Calculated properties

- ordered Ga0.6Al0.4Sb (Imm2, no. 44): r²SCAN cell parameter a 4.355 Å, unit-cell parameter b 21.77 Å, c 6.153 Å, ρ_calc 4.965 g/cc, average distance from each atom to its closest neighbor 2.661 Å
- WMoS2Te2 (P3m1, no. 156): rev-vdW-DF2 cell parameter a 3.348 Å, c 13.27 Å, ρ_calc 7.719 g/cc, average distance from each atom to its closest neighbor 2.531 Å
- indium gallium aluminum nitride InGa3Al2N6 (Cm, no. 8), -1% uniaxial strain along [010]: GGA-PBEsol cell parameter a 11.85 Å, unit-cell parameter b 3.177 Å, c 7.674 Å, ρ_calc 5.498 g/cc, average distance from each atom to its closest neighbor 1.929 Å, shortest Al–neighbor distance in the first coordination shell 1.891 Å
- PdAu intermetallic (P4/nmm, no. 129): r²SCAN cell parameter a 2.840 Å, c 8.060 Å, ρ_calc 15.50 g/cc, average distance from each atom to its closest neighbor 2.804 Å
- palladium aluminum lead bromide Pd3AlPb2Br2 (Imm2, no. 44), at 3 GPa: rev-vdW-DF2 cell parameter a 3.920 Å, unit-cell parameter b 4.394 Å, c 20.80 Å, ρ_calc 8.533 g/cc, average distance from each atom to its closest neighbor 2.688 Å, shortest Br–neighbor distance in the first coordination shell 2.675 Å
- In2GaAlO6 (Cm): GGA-PBEsol cell parameter a 12.08 Å, unit-cell parameter b 3.169 Å, c 5.977 Å, ρ_calc 6.175 g/cc, average distance from each atom to its closest neighbor 1.927 Å, lattice parameter β (conventional cell) 96.86 deg
- CoAuIn2Al2 (R-3m): GGA-PBE cell parameter a 4.214 Å, c 23.44 Å, ρ_calc 7.457 g/cc, average distance from each atom to its closest neighbor 2.554 Å
- lithium iron oxide Li2FeO3 (C2/m, no. 12), -1% biaxial strain in the (001) plane: GGA-PBEsol cell parameter a 4.814 Å, unit-cell parameter b 8.331 Å, c 4.967 Å, ρ_calc 4.153 g/cc, average distance from each atom to its closest neighbor 1.917 Å, shortest Li–neighbor distance in the first coordination shell 1.975 Å
- CSi2 (C2/m, no. 12): GGA-PBE cell parameter a 11.28 Å, unit-cell parameter b 3.232 Å, c 4.891 Å, ρ_calc 2.817 g/cc, average distance from each atom to its closest neighbor 1.819 Å, lattice parameter β (conventional cell) 115.7 deg
- ordered Hg0.5Zn0.5S (P3m1, no. 156), -3% biaxial strain in the (0001) plane: DFT-LDA cell parameter a 3.789 Å, c 33.45 Å, ρ_calc 6.590 g/cc, average distance from each atom to its closest neighbor 2.348 Å, shortest Hg–neighbor distance in the first coordination shell 2.434 Å, largest Hg–ligand distance in the first coordination shell 2.500 Å
- In2Ga2S3Se (Pm): GGA-PBE cell parameter a 4.993 Å, unit-cell parameter b 3.880 Å, c 10.27 Å, ρ_calc 4.543 g/cc, average distance from each atom to its closest neighbor 2.471 Å, lattice parameter β (conventional cell) 90.73 deg
- manganese copper oxide Mn3Cu3O8 (R-3m, no. 166): PBE+U cell parameter a 5.991 Å, c 14.52 Å
- HfZrTa3NbC6 (Cm, no. 8): r²SCAN cell parameter a 13.94 Å, unit-cell parameter b 3.208 Å, c 6.419 Å, ρ_calc 11.62 g/cc, average distance from each atom to its closest neighbor 2.233 Å, lattice parameter β (conventional cell) 103.3 deg
- In3PAs2 (I-4m2, no. 119), +1.5% biaxial strain in the (001) plane: GGA-PBEsol cell parameter a 4.326 Å, c 17.71 Å, ρ_calc 5.265 g/cc, average distance from each atom to its closest neighbor 2.609 Å, shortest As–neighbor distance in the first coordination shell 2.637 Å, largest As–ligand distance in the first coordination shell 2.638 Å
- Ag2CuSn (Pmn21): GGA-PBEsol cell parameter a 4.623 Å, unit-cell parameter b 4.986 Å, c 5.823 Å, ρ_calc 9.849 g/cc, average distance from each atom to its closest neighbor 2.808 Å, shortest Sn–neighbor distance in the first coordination shell 2.810 Å
- potassium silver indium selenide KAgIn2Se4 (I-4, no. 82): GGA-PBE cell parameter a 6.818 Å, c 11.02 Å, ρ_calc 4.488 g/cc, average distance from each atom to its closest neighbor 2.706 Å
- Sn2ZrTiO6 (Pmm2), +1.5% uniaxial strain along [010]: r²SCAN cell parameter a 3.957 Å, unit-cell parameter b 7.965 Å, c 4.385 Å, ρ_calc 5.678 g/cc, average distance from each atom to its closest neighbor 2.001 Å, shortest O–neighbor distance in the first coordination shell 1.725 Å
- indium silver oxide In3Ag5O4 (Cm, no. 8): GGA-PBEsol cell parameter a 6.471 Å, unit-cell parameter b 6.673 Å, c 10.36 Å, ρ_calc 7.083 g/cc, average distance from each atom to its closest neighbor 2.087 Å, lattice parameter β (conventional cell) 96.68 deg
- cubic ScN, +1% biaxial strain in the (111) plane: GGA-PBE cell parameter a 4.542 Å, ρ_calc 4.180 g/cc, average distance from each atom to its closest neighbor 2.271 Å, shortest N–neighbor distance in the first coordination shell 2.271 Å, largest N–ligand distance in the first coordination shell 2.271 Å, out-of-plane strain ε_⊥ for the (111) orientation -0.415 % [measured: unstrained ScN (Fm-3m): density 4.298 g/cm³ (X-ray); unstrained ScN (NaCl type, Fm-3m): a = 4.496 Å (298 K)]
- lithium iron cobalt oxide Li3FeCo2O6 (C2/m, no. 12): PBE+U cell parameter a 12.68 Å, unit-cell parameter b 2.880 Å, c 5.823 Å, lattice parameter β (conventional cell) 104.5 deg
- Sc4In3N7 (R-3m), -1% biaxial strain in the (0001) plane: GGA-PBE cell parameter a 3.227 Å, c 55.57 Å, ρ_calc 6.188 g/cc, average distance from each atom to its closest neighbor 2.269 Å, shortest In–neighbor distance in the first coordination shell 2.319 Å, largest In–ligand distance in the first coordination shell 2.325 Å
- potassium lithium sulfide K5LiS6 (Amm2, no. 38): GGA-PBE cell parameter a 5.819 Å, unit-cell parameter b 14.92 Å, c 8.315 Å, ρ_calc 1.816 g/cc, average distance from each atom to its closest neighbor 2.598 Å
- hafnium vanadium nitride Hf3V2N5 (R-3m, no. 166), +3% uniaxial strain along [0001]: GGA-PBE cell parameter a 3.109 Å, c 38.21 Å, ρ_calc 11.01 g/cc, average distance from each atom to its closest neighbor 2.184 Å, shortest V–neighbor distance in the first coordination shell 2.072 Å, largest V–ligand distance in the first coordination shell 2.208 Å
- Au2PdSn intermetallic (C2/m, no. 12), at 0.5 GPa: GGA-PBEsol cell parameter a 5.097 Å, unit-cell parameter b 5.089 Å, c 5.519 Å, ρ_calc 14.36 g/cc, average distance from each atom to its closest neighbor 2.722 Å, mean Pd-site bond distance (CN = 8) 2.848 Å
- CuBr-V, at 4 GPa: GGA-PBEsol cell parameter a 6.652 Å, ρ_calc 6.474 g/cc, average distance from each atom to its closest neighbor 2.384 Å, shortest Br–neighbor distance in the first coordination shell 2.384 Å, largest Br–ligand distance in the first coordination shell 2.580 Å, volume strain ε_V -5.357 % [measured: CuBr (sphalerite, F-43m) at ambient pressure: density 5.26 g/cm³ (shock-synthesized, metastable contracted cell)]
- HfZrO4 (Pmmn), -0.5% uniaxial strain along [100]: GGA-PBE cell parameter a 3.587 Å, unit-cell parameter b 3.617 Å, c 10.51 Å, ρ_calc 8.125 g/cc, average distance from each atom to its closest neighbor 2.069 Å, shortest Hf–neighbor distance in the first coordination shell 2.062 Å
- anatase HfO2 (I4_1/amd, no. 141): GGA-PBEsol cell parameter a 3.973 Å, c 10.46 Å, ρ_calc 8.467 g/cc, average distance from each atom to its closest neighbor 2.048 Å, minimum pair distance r_min around Hf sites 2.048 Å [measured: HfO2 (tetragonal, P42/nmc): density 10 g/cm³ (high-temperature form)]
- LiSr2Ge3 (Pnnm), -2% uniaxial strain along [010]: GGA-PBEsol cell parameter a 11.06 Å, unit-cell parameter b 11.50 Å, c 4.576 Å, ρ_calc 4.567 g/cc, average distance from each atom to its closest neighbor 2.763 Å, shortest Li–neighbor distance in the first coordination shell 2.771 Å
- Zn5SSe2Te2 (R3m, no. 160), +2.4% uniaxial strain along [11-20]: GGA-PBE cell parameter a 4.147 Å, c 50.52 Å, ρ_calc 5.031 g/cc, average distance from each atom to its closest neighbor 2.482 Å, shortest Te–neighbor distance in the first coordination shell 2.608 Å, largest Te–ligand distance in the first coordination shell 2.666 Å
- W7Mo (P-4m2), +1.5% uniaxial strain along [110]: r²SCAN cell parameter a 5.081 Å, c 5.036 Å, ρ_calc 17.67 g/cc, average distance from each atom to its closest neighbor 2.602 Å, shortest W–neighbor distance in the first coordination shell 2.518 Å, largest W–ligand distance in the first coordination shell 3.130 Å
- silver indium gallium sulfide Ag2InGaS4 (I-4, no. 82), at 1 GPa: GGA-PBE cell parameter a 5.818 Å, c 11.01 Å, ρ_calc 4.711 g/cc, average distance from each atom to its closest neighbor 2.394 Å, shortest In–neighbor distance in the first coordination shell 2.498 Å, largest In–ligand distance in the first coordination shell 2.498 Å
- zirconium aluminum carbide Zr5Al2C3 (R-3m, no. 166), -1% biaxial strain in the (0001) plane: GGA-PBEsol cell parameter a 3.269 Å, c 51.71 Å, ρ_calc 5.687 g/cc, average distance from each atom to its closest neighbor 2.414 Å, shortest C–neighbor distance in the first coordination shell 2.229 Å, largest C–ligand distance in the first coordination shell 2.354 Å